MnNi5Zn6 (space group #71), (001) face, 11.3-Å-thick slab; hybrid DFT (HSE06); electron work function: 4.31 eV
FeMoTi2 (space group #123), (110) face, 6.4-Å-thick slab; DFT-PBEsol; electron work function: 4.50 eV
Al8Ti (space group #139), (110) face, 12.2-Å-thick slab; DFT (r2SCAN); electron work function: 4.17 eV
CoIr2Zn, (110)-oriented film, t ≈ 8 Å, outermost Co atoms replaced with Ni; hybrid DFT (HSE06) (remark: doubtful); electron work function: 4.93 eV
FeLaRuSi2 (space group #119), (100) face, 8.2-Å-thick slab; vdW-DF-cx; electron work function: 4.12 eV
YWN2 (space group Pnma), (001) surface, 15.6 Å film; BEEF-vdW (remark: doubtful); electron work function: 4.52 eV
Ca8Rh (space group Fm-3m), (111) surface, 6.4 Å film; HISS (remark: doubtful); electron work function: 2.79 eV
AgBaPdZn (space group #160), (11-20) face, 6.7-Å-thick slab; hybrid DFT (HSE06); electron work function: 3.05 eV
LaZn4 (space group #63), (100) face, 6.2-Å-thick slab; DFT (r2SCAN); electron work function: 3.77 eV
CuGe2Hf2 (space group #12), (010) face, 3.8-Å-thick slab; DFT-PBEsol; electron work function: 4.44 eV
Au2Ga4Sr3 (space group #12), (010) face, 6.7-Å-thick slab; hybrid DFT (HSE06); electron work function: 3.19 eV
TiWB2 (space group Pmc21), (010) surface, 13.4 Å film; DFT (r2SCAN); electron work function: 4.51 eV
Ag2Sn (space group #139), (100) face, 9.1-Å-thick slab; DFT (r2SCAN); electron work function: 4.13 eV
CaPt2In (space group P63/mmc), (10-10) surface, 7.9 Å film; rev-vdW-DF2; electron work function: 3.95 eV
Ni2AlP (space group P21/c), (010) surface, 8.2 Å film; rev-vdW-DF2; electron work function: 4.86 eV
CoHfIrSc (space group #216), (110) face, 9.0-Å-thick slab; DFT (LDA); electron work function: 3.92 eV
ordered MoSe1.5Te0.5, As substituting for Se (site 2 of 3) in a sheet, 1 of 18 replaced; DFT-PBEsol (remark: doubtful); electron work function: 5.44 eV
AlGa2LaPt (space group #44), (100) face, 8.5-Å-thick slab; r2SCAN+SOC; electron work function: 3.91 eV
Ta2MoGa (space group P4/mmm), (110) surface, 7.0 Å film; rMS-RPBEl; electron work function: 4.78 eV
Ag2CaIn (space group #194), (10-10) face, 12.3-Å-thick slab; SOGGA; electron work function: 3.32 eV
Ca2Fe2Ge2N (space group #12), (010) face, 3.9-Å-thick slab; r2SCAN+rVV10; electron work function: 3.83 eV
PtFeO2, (11-20) film, about 8 Å thick (on the ordered crystal's own axes), with Co for the outermost Fe; hybrid DFT (HSE06) (remark: doubtful: the cells may be in different spin or electronic states, so their differences needn't come from the stated change); electron work function: 4.67 eV
TiTaW (space group P3m1), (11-20) surface, 6.8 Å film; hybrid DFT (HSE06); electron work function: 4.79 eV
Au3Cu (space group #166), (11-20) face, 8.5-Å-thick slab; BEEF-vdW; electron work function: 5.10 eV